When an In atom (bonded to 5 O; to 6 O without the defect; 3.67 Å from the defect) at an O vacancy holding one H (charge -1; as H on metal; the missing O was bonded to 1 Ga and 2 Zn; nearest metals Ga at 1.8 Å, Zn at 2.0 Å, Zn at 2.7 Å, Ga at 3.0 Å and Ga at 3.3 Å) in amorphous InGaZnO4 cooled from the melt at 3 K/ps is calculated with HSE06 on r2SCAN geometries (remark: such values missed their lab check, which had only other elements; a learned potential made the glass; metals trap two of the electrons, and in HSE06 such forms are almost never as stable as charge +1; includes a lasting rearrangement of the glass), the ¹¹⁵In NQCC (C_Q) is -252 MHz.